Computed values

compound & space group & method & theoretical band gap [eV] \\
\hline
AuAg2S2 & I4/mmm & AM05 & 0.00 \\